Simulation summary

Formula, Symmetry, System, Functional, Remark, Result
"amorphous mixed oxide of indium, gallium and zinc in the atomic proportions 3:2:1", -, "O atom (neighbours Ga at 1.81 Å (which has 4 O), In at 2.11 Å (5 O), In at 2.16 Å (6 O)), melt-quench model no. 3, without defects", r2SCAN ΔSCF, not checked against measurements; a learned potential made the glass, "O 1s chemical shift in binding energy, referenced to the average of all O sites in the defect-free film -0.08 eV"
amorphous Al2O3 capped with amorphous ZrO2, -, O atom (bonded to 3 Zr at 2.02 to 2.21 Å; 2.3 Å from the defect's centre; 0.7 Å into the amorphous ZrO2 from the interface) at an O vacancy (charge 0; 1.8 Å into the amorphous ZrO2 from the interface) in a stack, HSE06 ΔSCF, atoms' shifts narrowly missed their lab check; one small model of the interface, O 1s binding energy shift with respect to the same atom without the defect 0.07 eV
zinc-blende gallium phosphide, "F-43m, cubic", "pair made of O replacing P and the H interstitial, charge +2, atom: O with 1 H at 0.98 Å and 2 Ga at 2.06 Å, part of the defect", PBEsol ΔSCF on r2SCAN geometries, such values missed their lab check; one k-point can split like atoms by about 0.3 eV, O 1s binding energy minus that of oxygen substituting for phosphorus in charge state +1 1.52 eV
rhombohedral perovskite lanthanum aluminate, -, "pair made of F replacing O and an Al vacancy, charge -2, atom: O with 1 Al at 1.81 Å and 4 La at 2.39 to 2.75 Å, 2.1 Å from the defect", r2SCAN ΔSCF, such values missed their lab check, O 1s core-level shift (CLS) referenced to the ideal bulk crystal -1.10 eV; initial-state O 1s binding-energy shift with respect to the pristine crystal -0.92 eV; final-state term of the O 1s CLS (referenced to the defect-free bulk) -0.18 eV